First-principles data

| Compound | Case | Functional | Remark | Result |
|---|---|---|---|---|
| the gas-phase dissociation NiHI⁻ → NiI + H⁻ | - | ωB97M-V//ωB97X-D3(BJ) | not checked against measurements | dissociation energy at 0 K 4.10 eV |
| m-HfO2 | point defect P_O, charge -1, at a 3-fold site of O, C1 symmetry, atom: the defect's P, with 4 Hf and 7 O as neighbours | RPBE at r2SCAN's lattice | - | single-atom (Einstein) wavenumber (stiffest axis, with all other atoms held) 510 cm-1 |